According to r2SCAN meta-GGA, an O atom (bonded to 1 In and 2 Ga at 1.82 to 2.29 Å) in a-InGaZnO4 (cooling rate 3 K/ps) (pristine structure from quench run 8) (remark: such values missed their lab check; a learned potential made the glass) has a ¹⁷O NMR quadrupolar coupling parameter C_Q of 4.45 MHz and a quadrupolar asymmetry parameter η_Q of 0.38.

According to HSE06-D3(BJ)//r²SCAN+rVV10, the reaction O-H* + AlMe3 → O-AlMe2* + CH4 (AlMe3 = trimethylaluminium) at a full inhibitor layer of acetic acid (bound by AcOH + OH* → C2H3O2* + H2O; 3.4 per nm²) on amorphous SiO2 with 4.1 OH per 100 Å² of surface (1.45 nm² surface unit cell) (remark: not checked against measurements; one patch of a glass that a learned potential made; the slab has a lower form) has an energy of the transition state with respect to the separated reactants of -0.05 eV, an E_a from the adsorbed state of 1.13 eV, a shift of the transition-state energy by the inhibitor, inhibited less uninhibited surface, each at its best site of 0.83 eV, an E(adsorbed products) − E(separated reactants) of -2.57 eV and an overall energy change of reaction from isolated reactants to isolated products of -2.39 eV.